Calculated properties

[HSE06 ΔSCF on r²SCAN+rVV10 geometries] hydroxylated monoclinic ZrO2(-111), with 4.5 bridging OH per nm², Cl atom (bonded to Zr of the surface) of intact adsorbed Si2Cl6, coverage 0.75 per nm² (remark: its lab check passed, but had no case like this; partly dissociated, with a bond stretched by over 18%; a bond of the surface opens): E_B(Cl 2p3/2) (adsorbate-free surface E_vac = 0, calibrated to one experimental line) = 203.14 eV
[DFT (r2SCAN)] P at the Ru(0001)/N-terminated WC-type TaN(0001) coincidence interface, one solute per 1.01 nm² of interface, lattice-matched at 16:13 surface cells with a 13.9° twist, mismatch strain of 2.2% and 2.2% taken up by TaN (remark: this method missed its lab check; an idealized interface, with no sites tried inside the TaN; the fracture surfaces are metastable): Δ(2γ_int) per solute atom in the Rice-Wang model, solute on the TaN fracture surface (negative = embrittling) = -0.58 eV, change in Griffith work of interfacial separation due to the solute, per unit area, solute on the TaN free surface after cleavage = -0.09 J/m2
[r²SCAN+rVV10] α-cristobalite SiO₂(101) surface with 4.9 single silanol groups per nm², band of the symmetric N-C stretch of CH3 bonded to N (mixed with the torsion of OH bonded to Si; Si-O stretch of OH bonded to Si; the lower in wavenumber of 2 such; one mode per cell) at the reacting site after the step O-H* + SiMe2(NMe2)2 → O-SiMe(NMe2)2* + CH4, 1.6 nm² surface cell (remark: such values missed their lab check in r2SCAN+rVV10; the product may have lower forms): harmonic vibrational frequency = 950 cm^-1
[LAK ΔSCF on r²SCAN geometries] glassy InGaZnO₄, metal atom (of those within 4 Å) whose 1s level changes most at interstitial H (charge +1) (remark: not checked against measurements; a learned potential made the glass; without the cell's charged background, about 0.2 eV higher per unit of positive charge; some sites include a lasting rearrangement of the glass): minimum In 3d core-level binding-energy shift over 13 In sites (relative to the In mean in the defect-free film) = -0.63 eV, XPS binding-energy shift of In 3d from the indium average in the defect-free film (highest value among 13 sites where the probed atom is In) = 0.63 eV, average In 3d binding energy shift of the 6 In atoms coordinated by 6 O, with respect to the In average in the defect-free film = -0.11 eV
[r²SCAN with half a core hole] amorphous ternary oxide containing indium and gallium in a mole ratio of 1 to 5, O atom (neighbours Ga at 1.86 Å (which has 4 O), Ga at 1.87 Å (5 O), In at 2.05 Å (5 O); 3.35 Å from the defect) at an O vacancy (charge 0; the missing O was bonded to 1 In and 2 Ga; nearest metals Ga at 1.3 Å, Ga at 1.4 Å, In at 2.6 Å, Ga at 3.3 Å and In at 3.7 Å), broadening width 1 eV, energies corrected to reproduce the experimental peak in ZnO (remark: not checked against measurements; a learned potential made the glass): O K-edge absorption cross section at the 1st of 2 peaks = 0.78 Mb, σ_abs at O K-edge peak 2 of 2 = 1.16 Mb
[LAK on r²SCAN geometries] amorphous ternary oxide containing indium and zinc in a mole ratio of 5 to 1, O atom (bonded to 2 In and 1 Zn at 1.93 to 2.10 Å), defect-free quenched configuration #7 (remark: such values missed their lab check; a learned potential made the glass): oxygen-17 quadrupolar coupling C_Q = 4.27 MHz
[DFT (r2SCAN)] MoP in No. 187, tin diffusing by the vacancy mechanism, on the P sublattice, in a pair with one P vacancy: QTAIM charge of Sn in the ground-state configuration = 0.06 e, magnetic moment of Sn in the lowest-energy state = 0 μB, relaxation volume Ω_rel of the lowest-energy state = 4.7 Å^3, shortest Sn–Mo interatomic distance in the most stable configuration = 2.61 angstrom, shortest Sn–P interatomic distance in the most stable configuration = 3.13 angstrom
[HSE06 ΔSCF] a-HfO₂ on a-In₃GaZn₂O₈, In atom (bonded to 5 O at 2.09 to 2.25 Å; 2.4 Å from the defect's centre; 0.5 Å into the amorphous In3GaZn2O8 from the interface) at an O vacancy with added 2 H (charge +4; 2.1 Å into the amorphous In3GaZn2O8 from the interface) in a stack (remark: atoms' shifts narrowly missed their lab check; one small model of the interface; includes a wider rearrangement of the stack; the passivant doesn't stay bonded at the defect): ΔBE(In 3d) vs. the interior mean of defect-free amorphous In₃GaZn₂O₈ = 1.45 eV
[DD-PBE0 on HSE06 geometries] HfZrO₄ in No. 7, cobalt dopant on a hafnium site, polar orthorhombic phase, Hf and Zr in alternate (001) planes, charge -2, spin 3/2, about C1 symmetry, nucleus: Co with 6 O at 2.08 to 2.28 Å, part of the defect and with the most spin (remark: not checked against measurements): ⁵⁹Co nuclear quadrupole coupling constant = -63.8 MHz
[RPBE//rev-vdW-DF2] surface reaction RuCl₂(CO)₃_ads → RuCl₂(CO)₂_ads + CO_ads on Ru(0001) with a Zn precoverage of 15.7 × 10¹⁴ atoms/cm², supercell area of 1.02 nm² (remark: it may split as it lands): activation energy from the adsorbed reactant = 1.43 eV
[r²SCAN+rVV10] freestanding Hf₀.₅Zr₀.₅O₂ membrane with (001) faces and 6 cation layers, derived from the monoclinic P21/c polymorph, Hf and Zr in alternate planes, 2×1 cell, bare, doped with 2 Y for Hf and 1 O vacancy per 53 Å² cell, dopants in the outermost cation layer at the face with the lower vacuum level before doping (remark: not checked against measurements): average effective coordination number of Y = 4.65, mean yttrium bond length ⟨d⟩ = 2.211 angstrom, ⟨q_Bader⟩ of Y = 2.20 e, minimum Y–Y separation = 4.10 angstrom, smallest separation between yttrium and a vacant oxygen site = 2.25 angstrom, mean change in the vectors of bonds distant from the dopant sites = 0.03 angstrom
[hybrid DFT (HSE06)] wurtzite GaN in P63mc, Pd on Ga's site, charge 0, spin 3/2, about C3v symmetry, nucleus: Ga with 4 N at 1.94 to 1.95 Å, 3.21 Å from the atom with the most spin, mean of 3 alike: e²qQ/h for ⁶⁹Ga = 3.99 MHz, asymmetry parameter of the electric-field-gradient (EFG) tensor = 0.01, Voronoi atomic spin population ρ = 0.004 electrons, spin-up minus spin-down s occupation in the atom's PAW sphere = -0.001 electrons, PAW-sphere p spin population of the atom = -0.001 electrons, N_d↑ − N_d↓ in the atom's PAW sphere = 0.005 electrons